bare molybdenum(110), reaction phenol → C6H5O* + H* (by C-H scission), 1.12 nm² supercell, gas pressure 10 Pa; transition-state theory on optB88-vdW//r²SCAN+rVV10 (remark: r2SCAN+rVV10 missed its lab check on sticking probabilities; assumes that the H is carried off; with estimated vibrations); log10 of the net rate per site in s⁻¹ at 150 °C, for this reaction in the absence of competing ones: 3.5; log10 of the net rate per site in s⁻¹ at 250 °C, for this reaction in the absence of competing ones: 4.3; log10 of the net rate per site in s⁻¹ at 350 °C, for this reaction in the absence of competing ones: 4.3; log10 of the net rate per site in s⁻¹ at 450 °C, for this reaction in the absence of competing ones: 4.3
amorphous Si3N4 with 4.3 NH2 and 4.3 NH per nm², carrying the product of Ru(tmm)(CO)3 → Ru(tmm)(CO)2* + CO, reaction Ru(tmm)(CO)2* + H2 → RuH(CO)2(tmm·H)* (and then RuC6H8O2 leaves to the gas), 1.16 nm² supercell, gas pressure 10 Pa; transition-state theory on HSE06-D3(BJ)//r²SCAN+rVV10 (remark: not checked against measurements; an upper limit; its edge-sharing tetrahedra may be unusually reactive; one patch of a glass that a learned potential made; the slab has a lower form); log10 of the net rate per site in s⁻¹ at 150 °C, for this reaction in the absence of competing ones: -8.2; log10 of the net rate per site in s⁻¹ at 250 °C, for this reaction in the absence of competing ones: -5.9; log10 of the net rate per site in s⁻¹ at 350 °C, for this reaction in the absence of competing ones: -4.3; log10 of the net rate per site in s⁻¹ at 450 °C, for this reaction in the absence of competing ones: -3.1
bare tungsten(110), reaction Ru(EtCp)(dmpd) → Ru(dmpd)* + EtCp* (Ru(EtCp)(dmpd) = (2,4-dimethylpentadienyl)(ethylcyclopentadienyl)ruthenium), 1.13 nm² supercell, gas pressure 10 Pa; transition-state theory on r²SCAN+rVV10 (remark: this method missed its lab check on sticking probabilities; a higher saddle may lie on the way; crowded by its periodic images; the adsorbed molecule has a nearly broken bond; the saddle may be that of another motion); log10 of the net rate per site in s⁻¹ at 150 °C, for this reaction in the absence of competing ones: 0.6; log10 of the net rate per site in s⁻¹ at 250 °C, for this reaction in the absence of competing ones: 3.2; log10 of the net rate per site in s⁻¹ at 350 °C, for this reaction in the absence of competing ones: 4.0; log10 of the net rate per site in s⁻¹ at 450 °C, for this reaction in the absence of competing ones: 4.0
non-crystalline Al2O3 with 7.2 surface OH groups per square nanometer, reaction O-[C3H9Si]* + Ru(EtCp)2 → O-Ru(EtCp)* + [C3H9Si]EtCp (Ru(EtCp)2 = bis(ethylcyclopentadienyl)ruthenium) at a full inhibitor layer of (dimethylamino)trimethylsilane (bound by SiMe3(NMe2) + H* → SiC3H9* + C2H7N; 2.7 per nm²), less one molecule per cell,, 1.11 nm² supercell, gas pressure 10 Pa; transition-state theory on HSE06-D3(BJ)//r²SCAN+rVV10 (remark: not checked against measurements; one patch of a glass that a learned potential made; the slab has a lower form; with estimated vibrations); log10 of the net rate per site in s⁻¹ at 150 °C, for this reaction in the absence of competing ones: -39.6; log10 of the net rate per site in s⁻¹ at 250 °C, for this reaction in the absence of competing ones: -31.4; log10 of the net rate per site in s⁻¹ at 350 °C, for this reaction in the absence of competing ones: -26.0
a-SiO2 (4.1 OH/nm²) bearing O-MoO2Br* from O-H* + MoO2Br2 → O-MoO2Br* + HBr, reaction MoO2Br* + H2 → MoHO2* + HBr, 1.45 nm² supercell, gas pressure 10 Pa; transition-state theory on optB88-vdW//r²SCAN+rVV10 (remark: not checked against measurements; no saddle was found; one patch of a glass that a learned potential made; the reference surface relaxed to a lower form; the slab has a lower form); log10 of the net rate per site in s⁻¹ at 150 °C, for this reaction in the absence of competing ones: -11.6; log10 of the net rate per site in s⁻¹ at 250 °C, for this reaction in the absence of competing ones: -8.5; log10 of the net rate per site in s⁻¹ at 350 °C, for this reaction in the absence of competing ones: -6.5; log10 of the net rate per site in s⁻¹ at 450 °C, for this reaction in the absence of competing ones: -5.0
bare copper(111), reaction [C6H6N]* + HfCp2Cl2 → Cl* + [C6H6N]Hf(C5H5)2Cl (HfCp2Cl2 = dichlorobis(cyclopentadienyl)hafnium) at a full inhibitor layer of aniline (bound by aniline → C6H6N* + ½ H2; 5.4 per nm²), less one molecule per cell,, 1.48 nm² supercell, gas pressure 10 Pa; transition-state theory on r²SCAN+rVV10 (remark: not checked against measurements; a surface atom is drawn up, over an unknown barrier; an inhibitor lifts off the surface, over an unknown barrier; an unconfirmed saddle; with estimated vibrations); log10 of the net rate per site in s⁻¹ at 150 °C, for this reaction in the absence of competing ones: -23.0; log10 of the net rate per site in s⁻¹ at 250 °C, for this reaction in the absence of competing ones: -18.6; log10 of the net rate per site in s⁻¹ at 350 °C, for this reaction in the absence of competing ones: -15.8
non-crystalline HfO2 with 6.7 surface OH groups per square nanometer, reaction O-H* + Hf(NEtMe)4 → O-Hf(NEtMe)3* + HNEtMe (Hf(NEtMe)4 = tetrakis(ethylmethylamido)hafnium) at a full inhibitor layer of acetylacetone (enol) (bound by Hacac + OH* → C5H7O2* + H2O; 3.3 per nm²), 1.19 nm² supercell, gas pressure 10 Pa; transition-state theory on optB88-vdW//r²SCAN+rVV10 (remark: not checked against measurements; a surface atom is drawn up, over an unknown barrier; an unconfirmed saddle; crowded by its periodic images; one patch of a glass that a learned potential made; with estimated vibrations); log10 of the net rate per site in s⁻¹ at 150 °C, for this reaction in the absence of competing ones: -18.1; log10 of the net rate per site in s⁻¹ at 250 °C, for this reaction in the absence of competing ones: -16.0; log10 of the net rate per site in s⁻¹ at 350 °C, for this reaction in the absence of competing ones: -14.6
bare (100)-oriented Ge surface reconstructed into a p(2×2) pattern of tilted dimers, reaction SiH4 → SiH3* + H*, 1.28 nm² supercell, gas pressure 10 Pa; transition-state theory on rev-vdW-DF2//r²SCAN+rVV10 (remark: this method missed its lab check on sticking probabilities; a lower path may exist; the product can fall back, so it assumes a further step that takes 1 s); log10 of the net rate per site in s⁻¹ at 150 °C, for this reaction in the absence of competing ones: -2.6; log10 of the net rate per site in s⁻¹ at 250 °C, for this reaction in the absence of competing ones: -1.7; log10 of the net rate per site in s⁻¹ at 350 °C, for this reaction in the absence of competing ones: -1.5; log10 of the net rate per site in s⁻¹ at 450 °C, for this reaction in the absence of competing ones: -2.5
clean TiN(100) surface, reaction Mo(MeCp)(CO)2(NO) → O* + C8H7MoNO2* (Mo(MeCp)(CO)2(NO) = dicarbonyl(methylcyclopentadienyl)(nitrosyl)molybdenum), 1.16 nm² supercell, gas pressure 10 Pa; transition-state theory on r²SCAN+rVV10 (remark: this method missed its lab check on sticking probabilities); log10 of the net rate per site in s⁻¹ at 150 °C, for this reaction in the absence of competing ones: 4.2; log10 of the net rate per site in s⁻¹ at 250 °C, for this reaction in the absence of competing ones: 4.2; log10 of the net rate per site in s⁻¹ at 350 °C, for this reaction in the absence of competing ones: 4.1; log10 of the net rate per site in s⁻¹ at 450 °C, for this reaction in the absence of competing ones: 4.1
bare Ru(0001), reaction HfCl4 → HfCl3* + Cl* at a full inhibitor layer of benzenethiol (bound by PhSH → C6H5* + S* + ½ H2; 1.9 per nm²), less one molecule per cell,, 1.57 nm² cell, gas at 10 Pa; transition-state theory on optB88-vdW//r²SCAN+rVV10 (remark: not checked against measurements; the product can fall back, so it assumes a further step that takes 1 s; with estimated vibrations); log10 of the net rate per site in s⁻¹ at 150 °C, for this reaction in the absence of competing ones: 0.9; log10 of the net rate per site in s⁻¹ at 250 °C, for this reaction in the absence of competing ones: 0.8; log10 of the net rate per site in s⁻¹ at 350 °C, for this reaction in the absence of competing ones: 0.8
amorphous MoO3 with 4.1 OH per nm² (a model of molybdenum's native oxide), reaction O-H* + HfCl4 → O-HfCl3* + HCl at a full inhibitor layer of aniline (bound by aniline + OH* → C6H6N* + H2O; 2.7 per nm²), 1.46 nm² cell, gas at 10 Pa; transition-state theory on HSE06-D3(BJ)//r²SCAN+rVV10 (remark: not checked against measurements; a structure isn't fully relaxed; from a constrained structure, not a true saddle; one patch of a glass that a learned potential made; with estimated vibrations); log10 of the net rate per site in s⁻¹ at 150 °C, for this reaction in the absence of competing ones: 3.9; log10 of the net rate per site in s⁻¹ at 250 °C, for this reaction in the absence of competing ones: 4.1; log10 of the net rate per site in s⁻¹ at 350 °C, for this reaction in the absence of competing ones: 3.9
amorphous WO3 with 4.1 OH per nm² (a model of tungsten's native oxide), reaction O-H* + MoOCl4 → O-MoCl4(OH)*, 1.46 nm² cell, gas at 10 Pa; transition-state theory on rev-vdW-DF2//r²SCAN+rVV10 (remark: this method missed its lab check on sticking probabilities; one patch of a glass that a learned potential made; other bonds change too; the product can fall back, so it assumes a further step that takes 1 s; the saddle may be that of another motion; with estimated vibrations); log10 of the net rate per site in s⁻¹ at 150 °C, for this reaction in the absence of competing ones: -12.1; log10 of the net rate per site in s⁻¹ at 250 °C, for this reaction in the absence of competing ones: -12.6; log10 of the net rate per site in s⁻¹ at 350 °C, for this reaction in the absence of competing ones: -12.8; log10 of the net rate per site in s⁻¹ at 450 °C, for this reaction in the absence of competing ones: -13.0